Calculated properties

We ran PBEsol on r2SCAN+rVV10 geometries on a rocksalt-structured MgO/ZnO superlattice with (111) interfaces (repeat unit of 3 + 1 cation layers, cell fully relaxed in R3̄m, pseudocubic a, b, c from shortest to longest) (remark: not checked against measurements) and found that its mean Born dynamical charge of magnesium in the a direction is 2.03 e, its average Born effective charge of Mg along the b axis is 2.03 e, its average c-axis Born charge of magnesium is 2.03 e, its mean Born dynamical charge of zinc in the a direction is 2.14 e, its average Born effective charge of Zn along the b axis is 2.14 e and its average c-axis Born charge of zinc is 2.14 e.